Calculated properties

1. Ta4MnCo (I422): DFT (r2SCAN) real part of the dielectric constant at a wavelength of 633 nm -3.0, imaginary part of the dielectric function at 633 nm 28
2. YSc2AgC (P4/mmm): DFT (r2SCAN) average interband contribution to Im(ε) in the 800–2500 nm range 15